DFT results

PBEsol+DMFT at 600 K with a fixed double counting gives TaMnB3 (space group Cmcm) (double counting: fixed, kelvin: 600) a magnetic-ion contribution to the states at the poorer edge of the DMFT gap (0 if there is no gap or a wide band sets it) of 0.0 %. PBEsol+DMFT at 600 K gives TiTaO4 (space group Cmmm) (double counting: following, kelvin: 600) a magnetic-ion contribution to the states at the poorer edge of the DMFT gap (0 if there is no gap or a wide band sets it) of 0.0 %. PBEsol+DMFT at 1200 K gives RbK2FeO4 (space group Fmm2) (double counting: following, kelvin: 1200) a magnetic-ion contribution to the states at the poorer edge of the DMFT gap (0 if there is no gap or a wide band sets it) of 39 %. PBEsol+DMFT at 600 K with a fixed double counting gives NiZr2S4 (space group C2/m) (double counting: fixed, kelvin: 600) a magnetic-ion contribution to the states at the poorer edge of the DMFT gap (0 if there is no gap or a wide band sets it) of 0.0 %. PBEsol+DMFT at 600 K gives Li4Mn3CrO8 (space group C2/m) a magnetic-ion contribution to the states at the poorer edge of the DMFT gap (0 if there is no gap or a wide band sets it) of 52 % and an average long-lived magnetic moment of the Mn atoms from DMFT of 3.9 Bohr magnetons. PBEsol+DMFT at 600 K with a fixed double counting gives Co3Ni2Pt (space group P-62m) (double counting: fixed, kelvin: 600) a magnetic-ion contribution to the states at the poorer edge of the DMFT gap (0 if there is no gap or a wide band sets it) of 0.0 %. PBEsol+DMFT at 600 K gives Cr2O3 (space group R-3c) (double counting: following, kelvin: 600) a magnetic-ion contribution to the states at the poorer edge of the DMFT gap (0 if there is no gap or a wide band sets it) of 82 % and an average long-lived magnetic moment of the Cr atoms from DMFT of 2.9 Bohr magnetons. PBEsol+DMFT at 600 K gives Rb3Mn4CuP4 (space group I4/mmm) (double counting: following, kelvin: 600) a magnetic-ion contribution to the states at the poorer edge of the DMFT gap (0 if there is no gap or a wide band sets it) of 29 %. PBEsol+DMFT at 600 K predicts that MnB2O4 (space group C2/c) (double counting: following, kelvin: 600) has a magnetic-ion contribution to the states at the poorer edge of the DMFT gap (0 if there is no gap or a wide band sets it) of 61 %. PBEsol+DMFT at 600 K with no U on the anions gives Cr2GaN MAX phase (kelvin: 600) a magnetic-ion contribution to the states at the poorer edge of the DMFT gap (0 if there is no gap or a wide band sets it) of 0.0 %. PBEsol+DMFT at 600 K predicts that LaAc3Fe4O12 (space group Im-3) (double counting: following, kelvin: 600) has a magnetic-ion contribution to the states at the poorer edge of the DMFT gap (0 if there is no gap or a wide band sets it) of 45 %. PBEsol+DMFT at 600 K with a fixed double counting gives Heusler Co2MnSi (space group Fm-3m) (double counting: fixed, kelvin: 600) a magnetic-ion contribution to the states at the poorer edge of the DMFT gap (0 if there is no gap or a wide band sets it) of 0.0 %.